compound  space group  case  theory  remark  result
In1 Pt1 Sr1  Pnma  r²SCAN meta-GGA geometry, axes labelled c, a, b from longest to shortest  PBEsol + Boltzmann transport with a constant mean free path  the same calculation in r2SCAN missed its lab check; so anisotropic that a polycrystal's value can lie far from the mean  nH(295 K) from the magnitude of the mean Hall coefficient 11.2 ×10²² cm⁻³; Hall mobility per nm of mean free path at 295 K 0.302 cm² V⁻¹ s⁻¹
RuO4 adsorbed on the Ru(0001)(2×2)-O surface with O in hcp hollows at 1/4 ML  -  coverage 0.99 per nm², reacted: split into RuO2 (on Ru) and 2 × O (on Ru), 2 Ru-O bonds opened  vdW-DF2  not checked against measurements; other products may be lower  reactive adsorption energy relative to the gas-phase molecule (negative = exothermic) -3.32 eV
gas-phase cleavage of the parent ion OsOF⁺ into the fragment ion OsO⁺ and atomic F  -  -  ωB97M-V//ωB97X-D3(BJ)  not checked against measurements; a ground state's spin is unsure; spin-contaminated  E_diss at 0 K 4.85 eV
clean Mo(110) surface  -  reaction HCOOH → CHO2* + H* (by C-H scission), 1.12 nm² supercell, gas pressure 10 Pa  transition-state theory on r2SCAN+rVV10  this method missed its lab check on sticking probabilities  activation energy of the reaction from the adsorbed state, from the local Arrhenius slope at 250 °C 0.30 eV; log₁₀ of the Arrhenius prefactor for the surface reaction starting from the adsorbed state, in s⁻¹, at 250 °C 13.6; log10 of the rate constant from the adsorbed state in s⁻¹ at 250 °C 10.8; common logarithm of the rate coefficient for the reverse process (per second) at 250 °C 4.5; log10 of the reaction probability per surface collision at 250 °C 0.0